First-principles data

Calculations on KHSe [No. 160] with DFT (r2SCAN) yield a heat of formation of -0.83 eV atom⁻¹. As measured, KHSe (R-3m) has a formation enthalpy of -35.9 kcal/mol (298 K).

With DFT-PBEsol, we obtain for Lu3MgO [No. 221] a heat of formation of -1.17 eV atom⁻¹.

With r2SCAN+D3(BJ), we obtain for VZrI6 [No. 162] (remark: not the ground state) a heat of formation of -1.26 eV atom⁻¹.

Calculations on orthorhombic cesium lead bromide with DFT (r2SCAN) yield a heat of formation of -1.62 eV atom⁻¹.

With DFT (r2SCAN), we obtain for ZnAuCuSiSe4 [No. 82] a heat of formation of -0.38 eV atom⁻¹.

With DFT-PBEsol, we obtain for Lu3AlN [Pm-3m] a heat of formation of -1.00 eV atom⁻¹.

Calculations on Nb3Ru [Pm-3n] with WC yield a heat of formation of -0.21 eV atom⁻¹.

Calculations on CuRuHf2 [No. 225] with r2SCAN+D3(BJ)+SOC yield a heat of formation of -0.43 eV atom⁻¹.

Calculations on ordered Mg0.25Cd0.75Se [No. 215] with DFT (LDA) yield a heat of formation of -0.71 eV atom⁻¹.

With DFT (r2SCAN), we obtain for ordered Ba0.5Ca0.5PtO3 [No. 38] a heat of formation of -1.67 eV atom⁻¹.

With DFT (r2SCAN), we obtain for HgPdTl2F6 [No. 12] a heat of formation of -1.70 eV atom⁻¹.

With DFT-PBEsol, we obtain for NiFeHf4 [No. 123] a heat of formation of -0.22 eV atom⁻¹.